Computed values

Crystal	Space group	Method	Remark	Result
IrPS	P213	HSE03	-	lowest zone-center optical phonon frequency (negative if imaginary) 142.3 cm^-1
FeIr7	Fm-3m, #225	PET-OMat-S (machine-learned potential)	not the ground state	lowest zone-center optical phonon frequency (negative if imaginary) 88.46 cm^-1
NaLi2BiCl6	R3, #146	DFT (PBEsol)	-	lowest zone-center optical phonon frequency (negative if imaginary) 77.84 cm^-1; mean electronic dielectric constant ε_∞ 3.477; mean long-wavelength refractive index 1.865; birefringence (n_e − n_o) -0.046
SnPt2S6	C2/m, #12	rVV10	-	lowest zone-center optical phonon frequency (negative if imaginary) 74.43 cm^-1